{"compound": "vacuum-separated Hf₀.₅Zr₀.₅O₂ (111) slab containing 5 cation layers and constructed from the monoclinic structure (space group P21/c)", "system": "alternating Hf/Zr layers, 2 substitution(s) of 2 F for one O per 49 Å² cell on each side", "method": "r²SCAN+rVV10", "remark": "not checked against measurements", "average net cation charge from Bader analysis in cation layer 1, counted from the termination with the higher vacuum level [e]": 2.69, "average net cation charge from Bader analysis in cation layer 2, counted from the termination with the higher vacuum level [e]": 2.66, "average net cation charge from Bader analysis in cation layer 3, counted from the termination with the higher vacuum level [e]": 2.66, "average net cation charge from Bader analysis in cation layer 4, counted from the termination with the higher vacuum level [e]": 2.66, "average net cation charge from Bader analysis in cation layer 5, counted from the termination with the higher vacuum level [e]": 2.69}
{"compound": "free-standing (111) slab of polar orthorhombic (Pca21) ZrO₂ with 5 cation layers", "system": "polar axis c, with 1 × (O²⁻ added on the positive face and O²⁻ taken off on the negative face) per 46 Å² cell", "method": "r²SCAN+rVV10", "remark": "not checked against measurements", "mean cation Bader charge QB in cation layer 1 from the positively polarised surface [e]": 2.63, "mean cation Bader charge QB in cation layer 2 from the positively polarised surface [e]": 2.68, "mean cation Bader charge QB in cation layer 3 from the positively polarised surface [e]": 2.68, "mean cation Bader charge QB in cation layer 4 from the positively polarised surface [e]": 2.68, "mean cation Bader charge QB in cation layer 5 from the positively polarised surface [e]": 2.64}